Simulation summary

* olivine-type CaMnGeO<sub>4</sub>: r2SCAN+U shifted to the HSE06 gap refractive index n along [100] at λ = 589 nm 1.77, refractive index n along [010] at λ = 589 nm 1.80, index of refraction for c-polarized light (589 nm) 1.84
* rhombohedral Tl<sub>2</sub>MgSnO<sub>6</sub> (R3): r2SCAN shifted to the HSE06 gap ordinary-ray index of refraction at a wavelength of 589 nm 2.41, index of refraction for c-polarized light (589 nm) 2.30
* C8H12CuN18O6 (P-1): r2SCAN+rVV10 shifted to the HSE06 gap principal refractive index at 589 nm (axis inclined 18° to c) 1.59, real part of the refractive index at 589 nm with the electric field 48° off the a axis 1.66, index of refraction at 35° to the b-axis for a wavelength of 589 nm 1.78
* tetragonal ordered CdTe<sub>0.2</sub>S<sub>0.8</sub> (I-4m2): r2SCAN+rVV10 shifted to the HSE06 gap ordinary-ray index of refraction at a wavelength of 589 nm 2.54, index of refraction for c-polarized light (589 nm) 2.68
* Na₂Rh₂US₆ (C2/m, No. 12): r2SCAN shifted to the HSE06 gap n(589 nm) nearly ⊥ ab 2.51, index of refraction at 11° to the b-axis for a wavelength of 589 nm 3.26, real part of the refractive index at 589 nm with the electric field 11° off the a axis 3.50
* LiSrScCl6 (P-31c): r2SCAN+rVV10 shifted to the HSE06 gap ordinary-ray index of refraction at a wavelength of 589 nm 1.77, index of refraction for c-polarized light (589 nm) 1.76
* monoclinic TlAg<sub>2</sub>NiF<sub>8</sub> (P2/m): r2SCAN+U shifted to the HSE06 gap refractive index n along [010] at λ = 589 nm 1.35, real part of the refractive index at 589 nm with the electric field 39° off the a axis 1.80, principal refractive index at 589 nm (axis inclined 42° to c) 2.27
* monoclinic ordered Na<sub>1.5</sub>Li<sub>0.5</sub>ThSe<sub>3</sub> (C2/m): r2SCAN+rVV10 shifted to the HSE06 gap index of refraction at 589 nm for light polarized perpendicular to the ab-plane 2.41, refractive index n along [010] at λ = 589 nm 2.56, refractive index n along [100] at λ = 589 nm 2.56
* trigonal KLi<sub>2</sub>LaSb<sub>2</sub> (P-3m1): r2SCAN+rVV10 shifted to the HSE06 gap ordinary-ray index of refraction at a wavelength of 589 nm 5.44, index of refraction for c-polarized light (589 nm) 3.11
* monoclinic Cs<sub>2</sub>B<sub>2</sub>S<sub>3</sub>O<sub>13</sub> (P2<sub>1</sub>/c): r2SCAN shifted to the HSE06 gap refractive index n along [010] at λ = 589 nm 1.56, real part of the refractive index at 589 nm with the electric field 25° off the a axis 1.57, principal refractive index at 589 nm (axis inclined 40° to c) 1.58
* K4La3BiO8 (R-3m): r2SCAN shifted to the HSE06 gap ordinary-ray index of refraction at a wavelength of 589 nm 2.06, index of refraction for c-polarized light (589 nm) 1.92
* tetragonal ordered NaIn<sub>0.5</sub>Al<sub>0.5</sub>Te<sub>2</sub> (I-4): r2SCAN+rVV10 shifted to the HSE06 gap ordinary-ray index of refraction at a wavelength of 589 nm 2.68, index of refraction for c-polarized light (589 nm) 2.62
* monoclinic Cs<sub>2</sub>TlYCl<sub>6</sub> (P2<sub>1</sub>/c): r2SCAN shifted to the HSE06 gap + spin-orbit coupling real part of the refractive index at 589 nm with the electric field 10° off the a axis 1.76, principal refractive index at 589 nm (axis inclined 44° to c) 1.77, refractive index n along [010] at λ = 589 nm 1.77
* monoclinic Na<sub>3</sub>MnF<sub>7</sub> (Cm): r2SCAN+U shifted to the HSE06 gap real part of the refractive index at 589 nm with the electric field 15° off the a axis 1.49, principal refractive index at 589 nm (axis inclined 12° to c) 1.52, refractive index n along [010] at λ = 589 nm 1.53
* monoclinic Ba<sub>3</sub>Sr<sub>5</sub>MnTi<sub>7</sub>O<sub>24</sub> (Cm): r2SCAN+U shifted to the HSE06 gap principal refractive index at 589 nm (axis inclined 33° to c) 2.33, refractive index n along [010] at λ = 589 nm 2.34, real part of the refractive index at 589 nm with the electric field 33° off the a axis 2.34
* orthorhombic FrMgVF<sub>6</sub> (Imma): r2SCAN+U shifted to the HSE06 gap refractive index n along [100] at λ = 589 nm 1.52, refractive index n along [010] at λ = 589 nm 1.50, index of refraction for c-polarized light (589 nm) 1.52